DFT results

[RPBE] orthorhombic magnesium nickel phosphide (MgNiP) [No. 62], (210)-oriented surface: dissociative adsorption barrier of gas-phase H2O (RPBE) = 0.05 eV, DFT-RPBE H2O dissociation barrier relative to the adsorbed molecule = 0.66 eV, H2O dissociation TS energy (RPBE) = 0.05 eV, RPBE molecular adsorption energy of H2O = -0.61 eV, final-state energy E_FS for H2O dissociation (adjacent fragments, RPBE) = -0.61 eV